A C atom (in C9H21O3Ti; bonded to H, O and 2 C; one of 3 alike) of the adsorbed product of the step N-H* + Ti(OiPr)4 → N-Ti(OiPr)3* + iPrOH on β-Si$_{3}$N$_{4}$ (0001) facet functionalized with NH$_{2}$ at 6.0/nm² and NH at 6.0/nm² (coverage 0.67 per nm²) was studied in r2SCAN ΔSCF on r2SCAN+rVV10 geometries (remark: not checked against measurements; the product may have lower forms), where its core-level C 1s binding-energy shift (relative to C bonded to H, O and 2 C in gaseous Ti(OiPr)4) equals -0.96 eV and its initial-state part of the C 1s shift (relative to C bonded to H, O and 2 C in gaseous Ti(OiPr)4) equals -0.13 eV.
Within HSE06 ΔSCF on r2SCAN+rVV10 geometries, a C atom (bonded to 2 H, O and C; one of 5 alike) of intact adsorbed Nb(OEt)5 on α-cristobalite SiO$_{2}$ (101) with silanol number α$_{OH}$ = 4.9 nm⁻² (single silanols) (coverage 0.61 per nm²) (remark: not checked against measurements) is found to have a core-level C 1s binding-energy shift (relative to C bonded to 2 H, O and C in gaseous Nb(OEt)5) of -0.14 eV.
Within r2SCAN ΔSCF on r2SCAN+rVV10 geometries, a C atom (bonded to 3 H and C) of intact adsorbed BuPO3H2 on Ru(0001)-p(2×2)-O (θ = 1/4, hcp sites) (coverage 0.57 per nm²) (remark: not checked against measurements) is found to have a core-level C 1s binding-energy shift (relative to C bonded to 3 H and C in gaseous BuPO3H2, after adding the adsorbate-free surface's work function) of -1.27 eV, an initial-state part of the C 1s shift (relative to C bonded to 3 H and C in gaseous BuPO3H2, after adding the adsorbate-free surface's work function) of 0.45 eV and a final-state (screening) part of the C 1s shift (relative to C bonded to 3 H and C in gaseous BuPO3H2, after adding the adsorbate-free surface's work function) of -1.72 eV.
Within r2SCAN ΔSCF on r2SCAN+rVV10 geometries, a C atom (bonded to O and 2 C, and to O of the surface) of intact adsorbed hexafluoroacetylacetone (enol) on HfO$_{2}$(001) (monoclinic, clean surface) (coverage 0.95 per nm²) (remark: not checked against measurements; the surface is metastable, as it has a lower form; at best metastable, as a reacted form is lower; a bond of the surface opens) is found to have a C 1s core-electron binding energy (CEBE) shift relative to C attached to O and 2 C in hexafluoroacetylacetone vapor, with heavy neighbors 1.31, 1.36 and 1.52 Å away of 0.11 eV, an initial-state part of the C 1s shift (relative to C bonded to O and 2 C in gaseous Hhfac, 1.31, 1.36 and 1.52 Å from its heavy neighbours) of 1.10 eV and a final-state (screening) part of the C 1s shift (relative to C bonded to O and 2 C in gaseous Hhfac, 1.31, 1.36 and 1.52 Å from its heavy neighbours) of -0.99 eV.